Computed values

crystal & system & functional & remark & Ti 2p3/2 core-electron binding energy (CEBE) from E$_{F}$ on a scale anchored to one measured line [eV] \\
\hline
TiN(100) (clean surface) & surface Ti atom (bonded to 5 N, and to F of the adsorbate; 0.1 Å above the adsorbate-free surface's top heavy atom; one of 2 alike) beside reacted octafluorocyclobutane (split into C4F6 (on Ti) and 2 × F (on Ti)), adsorbed at a surface density of 0.86 × 10¹⁴ per cm² & PBEsol ΔSCF on r2SCAN+rVV10 geometries & its lab check passed, but had no case like this; its calibration, in a metal, may not carry over; other products may be lower & 455.48 \\
bare C54-TiSi2(001) & surface Ti atom (bonded to 8 Si, and to F of the adsorbate; level with the adsorbate-free surface's top heavy atom) beside intact adsorbed hexafluoroacetylacetone (enol), coverage 0.64 per nm² & RPBE ΔSCF on r2SCAN+rVV10 geometries & its lab check passed, but had no case like this; the thin slab distorts; the surface is metastable, as it has a lower form; its calibration, in a metal, may not carry over & 453.88 \\